PBEsol gives a free-standing 2D crystal of InS an electron affinity of 4.48 eV. HSE12 predicts that a free-standing 2D crystal of Pd2MnO6 in P-31m, no. 162 (2-layer) has an electron affinity of 6.08 eV. PBEsol gives CoBa2B2O6 (100) in C2/m, no. 12 (12.5 Å thick) (remark: not the ground state) an electron affinity of 2.67 eV. HSE12 predicts that the (010) surface of LaPbO2Cl in P21/m (8.2 Å film) has an electron affinity of 1.46 eV.